Simulation summary

| compound | symmetry | case | functional | remark | result |
|---|---|---|---|---|---|
| Er/Ta co-substituted rutile TiO2 (1 Er and 1 Ta per 8 f.u., each replacing one Ti) | - | single-domain Cm phase, lowest-energy configuration sampled, clamped at its stress-free lattice, 0 K, parent rutile axes ordered a ≤ b | DFT (LDA) | the same calculation in r2SCAN+rVV10 missed its lab check; the cell is polar, so this may be a frozen ferroelectric's response; undoped rutile TiO2 comes out much too soft | permittivity between fields of ±1 MV/cm (along b) 116; polarization induced by 1 MV/cm (along b, in the stiffer sense) 9.72 μC/cm²; energy density stored at 1 MV/cm (along b, in the stiffer sense) 4.58 J/cm³; polarization induced by 1 MV/cm (along b, in the softer sense) 10.65 μC/cm²; energy density stored at 1 MV/cm (along b, in the softer sense) 5.27 J/cm³ |
| interstitial O in amorphous InGaZnO4 of low density (5.24 g/cm³) | - | at a site where it rests at charge 0 as a peroxide ion, with O bonded to Ga at 1.91 Å, Ga at 1.95 Å, and O bonded to In at 2.17 Å, Fermi level at the conduction band minimum, against ½O2 | DFT-r2SCAN | a learned potential made the glass; not checked against measurements, and a related check on crystals missed; a single hole may be bound too weakly; one site in one model; a lower form of another sort isn't counted | formation energy (charge -1) 0.43 eV |
| Si2N2O on Si(001) | - | Si dangling bond (backed by three Si, a centre of the Pb family) near the interface, 0.8 Å into the Si from interface 1, total charge -1, reaction: Si-H + H in a bond of the channel → bare Si + H2 | DFT-HSE06 | one path at one site in one model; the bonds that change differ from those named; this method missed its lab check | energy of the initial state relative to the neutral dangling bond alone, H2 in the gas and an electron at the conduction edge of Si 0.12 eV; energy of the transition state relative to the neutral dangling bond alone, H2 in the gas and an electron at the conduction edge of Si 1.20 eV; energy of the final state relative to the neutral dangling bond alone, H2 in the gas and an electron at the conduction edge of Si 0.88 eV |
| C2H2 adsorbed on Ru(0001), with a full layer of H in fcc hollows | - | coverage 0.99 per nm², intact | r2SCAN+rVV10 | at best metastable, as a reacted form is lower in r2SCAN+rVV10; a bond of the surface opens | deformation energy of the surface 1.89 eV; deformation energy of the adsorbate 3.08 eV; interaction energy of the deformed adsorbate and surface -6.55 eV; nonlocal dispersion term of the adsorption energy -0.27 eV; zero-point energy change on adsorption 0.14 eV; highest harmonic wavenumber of the adsorbate 3113 cm-1 |
| germanium | Fd-3m, #227 | constant hydrostatic P = 8 GPa, tension ∥ [100], other σij relaxed, σ and ε referenced to the state under P alone | DFT-r2SCAN | - | volume change (at 1% tensile strain) 0.3 %; volume change (at 2.5% tensile strain) 0.9 %; volume change (at 5% tensile strain) 1.9 %; volume change (at 7.5% tensile strain) 3.0 %; volume change (at 10% tensile strain) 4.2 %; volume change (at 12.5% tensile strain) 5.4 % |
| removal of one neutral chlorine atom from GeCl3(NiPr2)⁺ in vacuum to leave GeCl2(NiPr2)⁺ | - | - | ωB97M-V//ωB97X-D3(BJ) | not checked against measurements | dissociation energy at 0 K 2.77 eV |
| isolated neutral Kr–Pb atom pair | - | zero of energy at infinitely separated atoms, lowest electronic state obtained | scalar-relativistic MP2 | not checked against measurements; lacks spin-orbit coupling, which matters here | interaction energy (1.1 Å apart) 177.3 eV; interaction energy (1.2 Å apart) 118.9 eV; interaction energy (1.3 Å apart) 81.24 eV; interaction energy (1.4 Å apart) 56.20 eV; interaction energy (1.5 Å apart) 39.17 eV; interaction energy (1.6 Å apart) 27.42 eV |
| 3-atom Co cluster on CH3-terminated Si(111), with one CH3 per top-layer Si atom | - | lowest total energy among the structures sampled, no cluster-surface reaction | DFT-PBEsol | the same calculation in r2SCAN+rVV10 missed its lab check; may include a change of the surface itself; an atom lies within the surface; the flat form isn't level | energy per atom relative to the bulk metal 1.12 eV; binding energy per atom against free atoms (positive if bound) 4.70 eV |